* AlN (aluminum nitride) (space group #186), ordered alloy with beryllium at a site fraction x = 1/8 on the aluminum sublattice, wurtzite structure, neutral Al7BeN8 cell of symmetry P3m1, in tension along [0001], other stresses relaxed: RPBE (remark: not checked against measurements; earlier instabilities weren't tested; the crystal gives way abruptly) theoretical tensile strength, taken at the first true-stress peak 27.5 GPa, ε_eng at peak tensile stress 10.9 %